Simulation summary

[HSE06 on r2SCAN geometries] InGaZnO₄ with an amorphous structure, In atom (bonded to 5 O; to 6 O without the defect; 2.45 Å from the defect) at an O vacancy (charge 0; the missing O was bonded to 3 In and 1 Ga; nearest metals In at 1.9 Å, In at 2.0 Å, In at 2.5 Å, Ga at 2.5 Å and Ga at 2.9 Å) (remark: such values missed their lab check, which had only other elements; a learned potential made the glass): quadrupole coupling C_Q of ¹¹⁵In = -150 MHz